Calculations on gaseous ZnEt(NEt2) (name: (diethylamido)(ethyl)zinc) with G0W0@ωB97X-D3(BJ)//ωB97X-D3(BJ) (remark: not checked against measurements) yield a binding energy of occupied level 20 (counted from the highest, with levels of like energy grouped) of 22.8 eV, a binding energy of occupied level 21 (counted from the highest, with levels of like energy grouped) of 23.6 eV, a binding energy of occupied level 22 (counted from the highest, with levels of like energy grouped) of 24.4 eV and a binding energy of occupied level 23 (counted from the highest, with levels of like energy grouped) of 27.0 eV.